{"formula": "zinc germanate", "sg": "Imma", "xc": "SevenNet-l3i5+D3(BJ) (machine-learned potential)", "lowest optical phonon at the zone centre (negative if imaginary) [cm⁻¹]": 83.63}
{"formula": "TiVMo2N2", "sg": "Imm2", "xc": "PBEsol+DMFT", "largest lasting moment of a d shell in the paramagnet [μB]": 0.166, "largest instantaneous moment of a d shell [μB]": 1.776, "mass enhancement of the quasiparticles": 1.200}
{"formula": "Sn₂TiS₄Se₂", "sg": "P3̄m1", "xc": "r2SCAN+rVV10", "remark": "doubtful", "mean electron mass [m_e]": 0.50}
{"formula": "Ga4Al4TeSe7", "sg": "P3m1", "xc": "optPBE-vdW", "energy of formation [eV/atom]": -0.66}